| formula | symmetry | functional | remark | net magnetic moment μ [μ_B/atom] |
|---|---|---|---|---|
| NaCaGaH6 | F-43m | r2SCAN meta-GGA | - | 0.00 |
| Li2Gd3Mg13Ru2 | P4/mmm | r2SCAN meta-GGA | the magnetic order is undecided | 1.07 |
| CuMnSeAt | P3m1 | r2SCAN+rVV10 | - | 0.00 |
| CuYCl<sub>4</sub> | Pc | r2SCAN+D4 | - | 0.00 |
| AlKSiS<sub>4</sub> | I222 | r2SCAN meta-GGA | - | 0.00 |
| quadruple perovskite Cr<sub>4</sub>Cu<sub>3</sub>CeO<sub>12</sub> | - | r2SCAN+U | the magnetic order is undecided | 0.05 |
| Cr<sub>3</sub>AlMg<sub>2</sub>O<sub>8</sub> | R-3m | r2SCAN meta-GGA | - | 0.00 |
| NbCoO<sub>4</sub> | C2/m | DFT (PBE) | - | 0.00 |
| PtCuLa<sub>4</sub>Ba<sub>2</sub>O<sub>10</sub> | Cmmm | r2SCAN meta-GGA | the magnetic order is undecided | 0.06 |
| BeLiPS<sub>4</sub> | I-4 | DFT (PBE) | - | 0.00 |
| Ga<sub>3</sub>Zn<sub>2</sub>Cu<sub>2</sub>P<sub>5</sub> | I-4m2 | r2SCAN meta-GGA | - | 0.00 |
| tricobalt tetraoxide | Cmmm | r2SCAN+U | - | 0.00 |
| TcCsH<sub>8</sub> | Cc | r2SCAN meta-GGA | - | 0.00 |
| K$_2$ZnTe$_2$ | #115 | r2SCAN meta-GGA | - | 0.00 |
| CrMnCsTe<sub>2</sub> | I-4m2 | r2SCAN+rVV10 | - | 0.00 |
| Mn4Rh | I4/m | DFT (PBE) | - | 0.00 |